Computed values

HSE06 trap levels in multiphonon rate equations with Poisson's equation gives F (CN = 3) next to Y in HfO2 (t = 2 nm) on a SiO2 IL (tIL = 1.15 nm, dipole = +0.2 V) a log10 of the gate threshold voltage drift in mV of -0.911.